Simulation summary

the reaction CH3* → CH2* + H* on Si-terminated PtSi(011) (axes b < a < c) precovered with 15.8 Si per nm², 1.58 nm² cell | RPBE//rev-vdW-DF2 (remark: the surface itself rearranges; the layer rearranges into a lower form than its reference; an adsorbed state may be short-lived; the barrier may be too high, as the path starts above the reactants' lowest state; the search may have missed a lower arrangement of the layer) | reverse activation barrier from the separately adsorbed products 1.93 eV
shorted thin-film capacitor of wurtzite-structured Ga0.67Sc0.33N(0001) with C-terminated TiC(111) as top and bottom electrodes, monodomain film with 8 cation planes, chemically ordered with the minority cation in zigzag chains, lattice mismatch taken up by straining the rocksalt TiC | LDA on r2SCAN+rVV10 geometries (remark: the same calculation in r2SCAN+rVV10 missed its lab check; the electrode is strained by up to 6.3%; an electrode reconstructed; an interface reacted; includes any change in the interface's bonding) | change in the electron barrier on polarization switching (pointing away from the electrode minus toward it) -0.11 eV
reaction of SiH(OH)2-H with F⁻ in water that breaks the Si–H bond, with 3 extra explicit water molecules and 1 M etchant, via an associative route | ωB97M-V/C-PCM//B3LYP-D4 (remark: this method missed its lab check) | Gibbs energy barrier at 25 °C (largest rise from the reactants or any minimum reached first) 63.1 kJ/mol | log10 of the Eyring rate per bond in s⁻¹ (25 °C, 1 mol/L of etchant) 1.7
(2×1) Si0.5Ge0.5(100) with one hydrogen atom chemisorbed on each atom of the surface dimers, etch step (*Ge)2(*SiH)Ge• + ClF3(g) → (*Ge)2(*SiH)GeF + ClF2(g) (the dangling bond taking F from ClF3), computational cell spanning 1.22 nm² in the surface plane | RPBE//r2SCAN+rVV10 (remark: not checked against measurements; a structure isn't fully relaxed; one random arrangement of the alloy; other bonds change too) | reaction energy (from the separated reactants to the separated products) -2.67 eV | desorption energy of the gaseous product 1.80 eV